First-principles data

crystal & space group & case & method & remark & result \\
\hline
SrAu₂SnSeS₃ & P1 & - & BLYP & doubtful: it includes the strain energy of another functional's geometry & energy of mixing from SrAu2SnSe4 and SrAu2SnS4 in the I222 structure -1.732 meV/atom \\
CrMnSe₄ & P2/m & - & rVV10 & - & net magnetic moment 0.87 μB per atom \\
BaScTe3 & P-1 & - & HSE & doubtful: it relaxed to a cell whose proportions differ from the given one's by over 8% & calculated widest gap near the Fermi level 1.911 eV; calculated gap between filled and empty levels 1.911 eV \\
NaLi₂CrO₄ & I4̄2m & (100) slab, 5.0 Å thick film & GGA-PBEsol & - & surface energy 0.57 J/m² \\
CsTlCu₂Cl₄ & I222 & - & GGA-PBEsol & - & calculated smallest direct gap 2.927 eV \\
Ag2HgSnS2Te2 & C2 & As substituting for S, 1 in 8 & HSE & doubtful: it includes the strain energy of another functional's geometry & substitution energy 1.28 eV \\
Ca₃Cu₄ & R3̄ & neutral C interstitial (Cᵢ), 28-atom simulation cell & GGA-PBEsol & - & density of states within about 0.4 eV of the Fermi level 0.477 states/eV per atom \\
ordered HgSe₀.₃₇₅S₀.₁₂₅Te₀.₅ & C2 & - & Stillinger-Weber (force field) & - & transverse speed of sound in a polycrystal 1.425 km/s; elastic Debye temperature 152.8 K \\
Li4OBr2 & I4/mmm & (100) surface, 3.9 Å film & HSE12s & - & electron affinity 1.62 eV \\
V3Mo4 & I4/mmm & - & MACE-MPA-0 (machine-learned potential) & - & elastic constant C44 50.35 GPa; Poisson's ratio (Hill average) 0.372; longitudinal speed of sound in a polycrystal 6.657 km/s; transverse speed of sound in a polycrystal 3.002 km/s; elastic Debye temperature 411.1 K \\
Ti₆Ir₇Al₁₆ & Fm3̄m & - & HSE & doubtful & density of states within about 0.4 eV of the Fermi level 0.406 states/eV per atom \\
Pt₂CuGa₃ & R3̄c & neutral Pt vacancy (V_Pt), 24 atoms per supercell, pure elements as reference & r²SCAN & - & formation energy 2.47 eV \\